Calculated properties

According to r2SCAN ΔSCF on r2SCAN+rVV10 geometries, a C atom (bonded to 2 H and 2 C) of intact adsorbed Si(nPr)Cl3 on bare TiN(100) (coverage 0.86 per nm²) (remark: not checked against measurements; at best metastable, as a reacted form is lower; a bond of the surface opens; the hole is probably overscreened in this small cell) has a core-level C 1s binding-energy shift (relative to C bonded to 2 H and 2 C in gaseous Si(nPr)Cl3, after adding the adsorbate-free surface's work function) of -2.39 eV and a final-state (screening) part of the C 1s shift (relative to C bonded to 2 H and 2 C in gaseous Si(nPr)Cl3, after adding the adsorbate-free surface's work function) of -1.98 eV.